First-principles data

MgGeN2 (R-3m) by r²SCAN -> density 5.512 g/cm³, mean distance to the nearest neighbour 2.075 Å, lattice constant a 2.960 Å, lattice constant c 14.88 Å, mean distance from the Ge site to its 6 nearest neighbours 2.035 Å; vs observed: MgGeN2 (Pna21): density 4.41 g/cm³ (X-ray density, X-ray powder diffraction)
Zn2SSe (Pmmn) by r²SCAN -> density 5.736 g/cm³, mean distance to the nearest neighbour 2.542 Å, lattice constant a 3.653 Å, lattice constant b 5.210 Å, lattice constant c 7.357 Å, mean distance from the Zn site to its 6 nearest neighbours 2.597 Å